Computed values

Task: estimate the r2SCAN+U+rVV10 result for trigonal MoLiNaBr6 (P-31c).
Answer: μ0M 0.095 T